Computed values

| formula | symmetry | case | functional | remark | result |
|---|---|---|---|---|---|
| Al<sub>2</sub>GaScP<sub>4</sub> | P4/mmm | - | HSE06 | - | theoretical band gap 0.00 eV |
| CoHg<sub>4</sub>O<sub>5</sub> | C2/m | - | r²SCAN | - | net spin moment 0.30 μ_B/atom |
| Mg<sub>4</sub>S<sub>3</sub>Te | P3m1 | - | PBEsol+D3 | without LO-TO splitting | highest optical phonon frequency at Γ 396 cm-1 |
| Ni<sub>3</sub>Fe<sub>4</sub> | Immm | -3.6% equibiaxial strain in (001) | SevenNet-l3i5 (machine-learned potential) | - | cell volume per atom 10.9 Å³/atom |
| MoW<sub>3</sub>Se<sub>8</sub> | Imm2 | +0.8% equibiaxial strain in (010) | MACE-MPA-0+D3(BJ) (machine-learned potential) | - | strain energy 1.808 meV atom⁻¹; ⟨σ<sub>∥</sub>⟩ (tension positive) 1.729 GPa |
| V<sub>2</sub>PtP<sub>2</sub>Br<sub>2</sub> | C2/m | - | WC | doubtful: it includes the strain energy of another functional's geometry | ΔH<sub>f</sub> -0.65 eV per atom |
| AgCoO2 | R-3m | - | TASK | - | theoretical direct band gap 0.523 eV |
| AgNaCl<sub>2</sub> | P-3m1 | (0001) in-plane biaxial strain of -2.25%, no out-of-plane cell relaxation | GLLB-SC | - | theoretical band gap 3.52 eV |
| W<sub>4</sub>S<sub>7</sub>Se | P3m1 | under uniaxial strain of +2.4% in the [1-100] direction, other dimensions fixed | GFN1-xTB (tight binding) | - | strain energy 5.912 meV atom⁻¹; uniaxial stress σ (positive in tension) 4.444 GPa |
| Fe<sub>2</sub>BiTiO<sub>6</sub> | R3 | under uniaxial strain of -2.4% in the [0001] direction | PBEsol | - | cell parameter a 5.306 Å; c 13.72 Å; mass density 6.918 g/cm³; mean nearest-neighbour distance 1.987 Å; d<sub>min</sub>(Fe–first shell) 1.954 Å; largest Fe–ligand distance in the first coordination shell 2.148 Å |
| MgCdTe<sub>2</sub> | P4/mmm | - | PBE | doubtful | mean density of states in a window of roughly ±0.4 eV centred on E<sub>F</sub> 0.212 states/eV per atom |
| SnGeSi<sub>2</sub>O<sub>8</sub> | Pm | under uniaxial strain of +2.4% in the [001] direction, other dimensions fixed | PBEsol | - | directionally averaged hole effective mass (harmonic mean) 1.481 m₀; strain energy 5.284 meV atom⁻¹; uniaxial stress σ (positive in tension) 7.831 GPa |